| Crystal | Space group | Case | Theory | Remark | Mass-weighted atomic displacement between the relaxed -1 and -2 charge states [amu^½ Å] | Maximum displacement of any atom between the q = -1 and q = -2 geometries [Å] |
|---|---|---|---|---|---|---|
| monoclinic HfO2 | P21/c | C on O's site next to Sn on Hf's site, on the O site with 4 Hf neighbours at a mean 2.20 Å, net spin 1 μB at charge -1 and 0 μB at charge -2 | HISS | one charge is never the lowest (negative U) | 2.46 | 0.10 |